First-principles data

Task: estimate the r²SCAN on r²SCAN+rVV10 geometries result for the adsorbed product of the step O-ZnMe* + H2O → O-Zn(OH)* + CH4 (earlier: ZnMe2 binds at O-H and loses Me as CH4) on hydroxylated (0001) slab of wurtzite ZnO (bridging OH: 5.6 nm⁻²) (surface coverage 0.92 nm⁻²) (remark: the slab has an unscreened polarization field; the product may have lower forms).
Answer: adsorbate-induced vacuum level shift relative to the adsorbate-free surface 0.85 eV

Task: estimate the r²SCAN on r²SCAN+rVV10 geometries result for the adsorbed product of the step O-InMe2* + H2O → O-InMe(OH)* + CH4 (earlier: InMe3 binds at O-H and loses Me as CH4) on hydroxylated rutile SnO2(110) with surface densities of 4.7 terminal and 4.7 bridging OH per nm² (surface coverage 0.78 nm⁻²) (remark: the product may have lower forms).
Answer: adsorbate-induced vacuum level shift relative to the adsorbate-free surface -0.66 eV

Task: estimate the r²SCAN on r²SCAN+rVV10 geometries result for intact adsorbed SiMe2(NMe2)2 on amorphous HfO2 with 6.7 F per nm² (coverage 0.84 per nm²) (remark: one small patch, and a learned potential made the glass; the surface is metastable, as it has a lower form).
Answer: adsorbate-induced vacuum level shift relative to the adsorbate-free surface -1.41 eV

Q: What does r²SCAN on r²SCAN+rVV10 geometries give for intact adsorbed Ta(NtBu)(NEt2)3 on bare Si(100) in the p(2×2) buckled-dimer reconstruction (surface coverage 0.42 nm⁻²) (remark: at best metastable, as a reacted form is lower)?
A: The adsorbate-induced vacuum level shift relative to the adsorbate-free surface is -1.16 eV.